Within transition-state theory on ωB97M-V//r²SCAN+rVV10, the reaction O-H* + HfCl4 → O-HfCl3* + HCl at a full inhibitor layer of 1,2,4-triazole (bound by triazole + OH* → C2H2N3* + H2O; 4.2 per nm²), less one molecule per cell, on amorphous HfO₂ with 6.7 OH/nm² (1.19 nm² cell, gas at 10 Pa) (remark: not checked against measurements; an unconfirmed saddle; one patch of a glass that a learned potential made; other bonds change too; with estimated vibrations) is found to have a log10 of the net turnover frequency in s⁻¹ at 150 °C, neglecting competing reactions of -1.4, a log10 of the net turnover frequency in s⁻¹ at 250 °C, neglecting competing reactions of 1.3 and a log10 of the net turnover frequency in s⁻¹ at 350 °C, neglecting competing reactions of 1.9. Within r²SCAN+rVV10, Mo(CO)6 adsorbed on a full inhibitor layer of benzenethiol (bound by PhSH → C6H5S* + ½ H2; 2.8 per nm²) on clean TiN(100) (1.78 nm² cell) (remark: its electronic state is in doubt) is found to have a closest approach of the molecule's O to any inhibitor H atom of 2.60 Å, a z(Mo, precursor) − z(top heavy atom, undisturbed layer) of 1.2 Å and a sum of the Bader net atomic charges over the adsorbed molecule of -0.04 e. Within r²SCAN+rVV10, the reaction [C8H17O3P]H* + MoO2Cl2 → [C8H17O3P]MoO2Cl* + HCl at a full inhibitor layer of octylphosphonic acid (bound by OctPO3H2 + OH* → PC8H18O3* + H2O; 4.1 per nm²) on amorphous SiO₂ with 4.1 OH/nm² (1.45 nm² cell) (remark: an unconfirmed saddle; one patch of a glass that a learned potential made; the slab has a lower form) is found to have a r‡(H–Cl) for the reacting atoms of 1.41 Å, a r‡(Mo–O) for the reacting atoms of 2.17 Å, a r‡(O–H) for the reacting atoms of 1.45 Å and a r‡(Mo–Cl) for the reacting atoms of 2.63 Å. Within transition-state theory on r²SCAN+rVV10, the reaction MoO2Cl2 → MoOCl2* + O* at a full inhibitor layer of aniline (bound by aniline → C6H6N* + ½ H2; 3.5 per nm²) on W(110)-(2×1)-O (0.5 ML, threefold hollow sites) (1.70 nm² cell, gas at 10 Pa) (remark: not checked against measurements; from a constrained structure, not a true saddle; the top may be a constrained point on the way into the layer; with estimated vibrations) is found to have an Arrhenius activation energy Ea with the adsorbed state as initial state, T = 400 °C of 0.63 eV, a log10 of the attempt frequency for reaction from the adsorbed state in s⁻¹ at 400 °C of 11.8, a log k (base 10, k in s⁻¹) for the surface reaction from the adsorbed state at 400 °C of 7.0, a log10 of the reverse rate constant in s⁻¹ at 400 °C of 6.9 and a log10 of the one-way (forward) rate per site in s⁻¹ at 400 °C, with no reverse reaction of -3.2.